HCl* on Si-terminated RhSi(011) (MnP prototype, b < a < c) at a preadsorbed Cl coverage of 8.8 nm⁻², surface cell area 1.58 nm² / rev-vdW-DF2 / smallest bond length between Cl of the adsorbate and Rh of the surface: 2.60 angstrom / d(Cl–H) in the adsorbate: 1.35 angstrom
Ga-O hydrolysis step in acidic wet etching of Ga2O3 (modeled by the Ga(OH)2(H2O)-OGa(OH)2(H2O) cluster) with aqueous H3O⁺, 3 additional explicit water molecules, 1 M etchant, hydrolysis / LC-ωPBE-D3(BJ)/SMD//B3LYP-D4 (remark: this method missed its lab check; the change with temperature is unreliable; the metal has fewer neighbors than in many solids, so may react far more easily than its film; the metal may hold too few waters; ωB97M-V's barriers on metals are below measured ones; forms with a further bridge, which can be much lower, were left out) / base-10 logarithm of the per-bond Eyring rate in s⁻¹ at 160 °C and an etchant concentration of 1 mol L⁻¹: 5.8
HF2⁻-mediated Si–N bond breaking in the Si(NH2)2(OH)-NHSiH3 cluster model of silicon nitride in water, 6 extra explicit H2O, [etchant] = 1 M, associative pathway / ωB97M-V/C-PCM//B3LYP-D4 (remark: this method missed its lab check) / Gibbs free energy of the product complex relative to the separated reactants at 25 °C: -49.0 kJ/mol
ScAl (Pm-3m), Pd migration by the vacancy mechanism, on Al's site, paired with a vacancy of Al / RPBE on r²SCAN geometries (remark: the same calculation in r2SCAN missed its lab check; the whole cell distorts, so it may depend on the cell's size; an upper bound) / extrinsic diffusion activation energy (fixed vacancy concentration): 2.28 eV
amorphous GaZnO_x (Ga/Zn = 1/1), Zn atom (bonded to 4 O; to 5 O without the defect; 2.35 Å from the defect) at interstitial H (charge +1; as a hydroxyl; nearest metals Zn at 2.3 Å, Zn at 2.4 Å, Zn at 2.4 Å, Zn at 2.6 Å and Ga at 3.6 Å) / HSE06 on r²SCAN geometries (remark: such values missed their lab check; a learned potential made the glass) / ⁶⁷Zn quadrupolar coupling constant C_Q: -10.5 MHz
gaseous Mn(CF3)(CO)4⁺, doublet, cation of: tetracarbonyl(trifluoromethyl)manganese / r²SCAN-D4//ωB97X-D3(BJ) (remark: a ground state's spin is unsure) / E_el(quartet) − E_el(doublet): 0.53 eV / electronic energy of the sextet relative to the doublet: 1.22 eV
bare Si(100), with buckled dimers (p(2×2)), C atom (in C5H5; bonded to H and 2 C, and to Si of the surface; one of 2 alike) of the adsorbed product of the step MgCp2 → Mg(C5H5)* + C5H5*, coverage 0.85 per nm² / PBEsol ΔSCF on r²SCAN+rVV10 geometries (remark: its lab check passed, but had no case like this; the product may have lower forms; less sure, as electrons probably drifted into a level that the hole pulls down) / C 1s BE (vs. E_vac of the adsorbate-free surface, one-point calibration to experiment): 289.95 eV
α-cristobalite SiO2(101) with 4.9 NH2 per nm², etch step (*O)3Si(NH2) + H2O(g) → (*O)2Si(NH2)(OH) + *OH (H2O breaking the Si-O back bond), 1.63 nm² cell / HSE06-D3(BJ)//r²SCAN+rVV10 with a CCSD(T) cluster correction (remark: r2SCAN+rVV10 missed its lab check on barriers; the surface is metastable, as it has a lower form) / activation energy E_a with respect to the adsorbed reactant state: 1.88 eV / transition-state energy relative to the separated reactants: 1.42 eV / E_a (reverse): 1.38 eV